{"compound": "one tantalum atom on free-standing monolayer 1H-WSe2 with a vacancy of one tungsten and three of its selenium neighbours (cut from the upper face)", "method": "RPBE on r²SCAN+rVV10 geometries", "remark": "the same calculation in r2SCAN+rVV10 missed its lab check", "E_sheet + E_free atom − E_sheet+atom at the most stable site [eV]": 8.82, "saddle-point energy for permeation relative to the free atom [eV]": -8.08, "energy of the most strongly bound site measured from the adatom state on the pristine sheet [eV]": -7.63, "transition-state energy of through-layer migration, adatom on the pristine layer as reference [eV]": -6.89}
{"compound": "isolated Ru atom on suspended defect-free single-layer 2H-WSe2, strained 4% biaxially in tension", "method": "r²SCAN+rVV10", "remark": "not checked against measurements; a trap on the path costs more to leave", "through-sheet diffusion barrier from where the atom lands [eV]": 0.39}